MACE-MPA-0 (machine-learned potential) run on barium aluminum tantalate (Ba2AlTaO6) (P4/mmm) finished: formation enthalpy = -3.1 eV atom⁻¹
rev-vdW-DF2 run on tantalum vanadium oxide (TaVO5) (I4mm), at a pressure of 8 GPa finished: calculated energy band gap = 0.2 eV